First-principles data

vacancy-ordered double perovskite Rb2PdI6
functional: HSEsol
calculated bandgap: 0.5 eV

Cs4Ni2Ti2O9 in C2
functional: r²SCAN+U
magnetic moment per atom: 0.0 μB per atom

trigonal CsScSn2S6 (cesium scandium tin sulfide) in P-31m
functional: DFT (PBE)
enthalpy of formation: -1.0 eV atom⁻¹

orthorhombic U-Cu-Ga compound U2CuGa3 in Pmm2
functional: r2SCAN meta-GGA
calculated bandgap: 0.0 eV